First-principles data

compound & symmetry & system & theory & remark & result \\
\hline
MgCu2SiSe4 & Pmn21 & -2.4% uniaxial strain along [010] & HSE06 & - & computed band gap 2.15 eV \\
Mo$_{2}$WZr & Fm$\bar{3}$m & - & MS0 & - & volume 16.7 Å³/atom \\
Au2SnTe3 & Cmc21 & - & r²SCAN+rVV10 & doubtful: the cells may differ in a second way, such as a distortion that only some of them made, so their differences needn't come from the stated change & energy of formation -0.02 eV/atom \\
GaGeLa$_{2}$Sn$_{2}$ & P$\bar{6}$m2 & - & r²SCAN & - & resistivity times mean free path, ρλ (along c) 22.67 10⁻¹⁶ Ω m² \\
CCuLa$_{2}$Ni & P4/mmm & - & PBEsol & - & elastic constant C33 242.4 GPa; elastic constant C44 23.02 GPa; Drude plasma energy (mean over directions) 4.258 eV; Drude plasma energy (in the basal plane) 3.557 eV; Drude plasma energy (along c) 5.393 eV; resistivity times mean free path, ρλ (mean over directions) 11.40 10⁻¹⁶ Ω m² \\
As$_{2}$In$_{6}$P$_{3}$Sb & Pmm2 & - & HSE06 & - & computed smallest direct gap 0.562 eV \\
HfK$_{2}$Se$_{4}$Sn & P2/m & +2.25% shear strain between [100] and [010] & r²SCAN & - & computed band gap 0.22 eV \\
AlAs$_{5}$B$_{2}$In$_{2}$ & Cm & - & PBEsol & - & longitudinal speed of sound in a polycrystal 5.157 km/s; transverse speed of sound in a polycrystal 2.937 km/s; elastic Debye temperature 355.9 K \\